Calculated properties

According to hybrid DFT (HSE06), 4H-barium manganite has a computed E_g of 3.41 eV. At the DFT (r2SCAN) level, a (0001) slab of Au₅C₃Ti₄ (P3̄m1, No. 164) shows a surface formation energy of 0.97 J m-2. At the DFT (LDA) level, Hf4HgCd2TlN2 (C2/m) shows a bulk modulus B of 136 GPa. According to DD-r²SCANH with spin-orbit coupling, Lu₂O₈SSi (I4̄m2, No. 119) has a difference between the lowest direct and fundamental band gaps (E_dir − E_g) in DD-r2SCANH of 0.00 eV. At the HSEsol level, AlBiCu₁₆Si₇Te₃₂Zn₇ (Cm, No. 8) shows a computed E_g of 0.73 eV. According to DFT (LDA), N₉Sc₇W (R3, No. 146) has a net magnetic moment μ of 0.00 μB per atom. According to r²SCAN+rVV10, Al₄CScSe₆Tl (F4̄3m, No. 216) has a volumetric mass density of 4.74 g/cm³ and a cohesive energy (E_coh) of 4.50 eV atom⁻¹. According to r²SCAN+rVV10, In2SeS2 (R-3m) has a volumetric mass density of 5.31 g/cm³, a signed distance to the hull of all other phases (positive above) of 32 meV per atom and a cohesive energy (E_coh) of 3.54 eV atom⁻¹. At the BEEF-vdW level, Gd₂O₇Pt₂ pyrochlore shows an enthalpy of formation of -1.97 eV atom⁻¹. At the hybrid DFT (HSE06) level, Ba₄CuNiO₁₂Ti₂ (Cm, No. 8) shows a computed E_g of 1.70 eV. According to r²SCAN+rVV10, F₁₆O₁₆P₈ReTl₇ (C2/m, No. 12) has an enthalpy of formation of -2.15 eV atom⁻¹. According to DFT (r2SCAN), Li₂MgO₈Ti₃ (P4₃32, No. 212) has a V/N of 10.5 Å3/atom. At the DFT (r2SCAN) level, the (101) surface of Ruddlesden-Popper Sr2ZrO4 (I4/mmm) shows a surface formation energy of 1.00 J m-2. According to DFT (r2SCAN), Cu₈Y (R3̄m, No. 166) has a volumetric mass density of 8.17 g/cm³, a signed distance to the hull of all other phases (positive above) of 12 meV per atom, a cohesive energy (E_coh) of 4.04 eV atom⁻¹ and a DOS at the Fermi level of 0.43 per eV per atom. At the DFT (r2SCAN) level, a (011̄2) slab of NiPt (R3̄m, No. 166) shows an electron work function of 5.15 eV. According to DFT (r2SCAN), ordered RuGe₀.₅Si₀.₅ (Fm3̄m, No. 225) has a net magnetic moment μ of 0.00 μB per atom. According to r²SCAN+rVV10, a (001) slab of IrRuS₂SbTe (P2₁, No. 4) has an E_vac − E_VBM of 5.05 eV. According to hybrid DFT (HSE06), cubic distrontium silicide (Fm3̄m, No. 225) has a net magnetic moment μ of 0.00 μB per atom. At the DFT (r2SCAN) level, rock salt yttrium monotelluride (Fm3̄m, No. 225) shows an enthalpy of formation of -1.52 eV atom⁻¹. At the DFT (r2SCAN) level, Hᵢ in AlB₄V (Cmcm, No. 63) (remark: in a cell of 24 atoms) shows a binding energy of a single interstitial H atom of -2.01 eV and a change in cell volume induced by one extra hydrogen atom of 2.9 Å3. According to DFT (r2SCAN), CsKO₃Sn₂ (R32, No. 155) has an enthalpy of formation of -1.57 eV atom⁻¹. According to r²SCAN+rVV10, NaTaTe₂ (P6₃/mmc, No. 194) has a bulk modulus B of 54 GPa. According to hybrid DFT (HSE06), As₂Cu₅LiS₈ (Pm, No. 6) has a computed E_g of 1.15 eV. According to DFT (r2SCAN), the (101) surface of Sr4HfTi3O12 (I41/a) has a surface formation energy of 1.54 J m-2. According to hybrid DFT (HSE06), B₂NbO₆Tl (Pna2₁, No. 33) has a computed E_g of 4.80 eV. At the DFT (r2SCAN) level, AgO₃Pa (R3̄c, No. 167) shows a volumetric mass density of 8.67 g/cm³ and a cohesive energy (E_coh) of 6.28 eV atom⁻¹. At the r²SCAN+rVV10 level, Sr6Nb2O11 (P1) shows a volumetric mass density of 5.10 g/cm³, a signed distance to the hull of all other phases (positive above) of -8 meV per atom and a cohesive energy (E_coh) of 6.18 eV atom⁻¹. According to B3LYP, AlAuS₂ (P6₃/mmc, No. 194) has a computed E_g of 3.08 eV. According to DFT (r2SCAN), C₂ScZr₃ (P3̄m1, No. 164) has a shear modulus of 71 GPa and an elastic modulus of 177 GPa. According to rev-vdW-DF2, O₃SbTl (R3̄, No. 148) has a volumetric mass density of 6.87 g/cm³ and a signed distance to the hull of all other phases (positive above) of -87 meV per atom. At the DFT (r2SCAN) level, IrPt₂ (P3̄m1, No. 164) shows an enthalpy of formation of 0.06 eV atom⁻¹. At the the study of adsorption in HSE06+D4 (starting from r²SCAN's structures) level, a (010) slab of Cu₂Ga₂GeS₈Si (C2, No. 5) (slab: large) (remark: on one of two sides that nearly tie) shows a ΔE_ads(CO) at the HSE06-D4 level of -0.86 eV.